Calculated properties

HSE06 on r2SCAN geometries predicts that an O atom (bonded to 2 In and 1 Ga; 3.84 Å from the defect) at an O vacancy holding one H (charge +1; as H on metal; the missing O was bonded to 2 In and 2 Zn; nearest metals In at 1.9 Å, In at 2.4 Å, Zn at 2.8 Å, Zn at 2.8 Å and Zn at 3.0 Å) in amorphous InGaZnO4 (cooled at 270 K/ps) (remark: such values missed their lab check; a learned potential made the glass) has a ¹⁷O QCC (C_Q) of 4.39 MHz.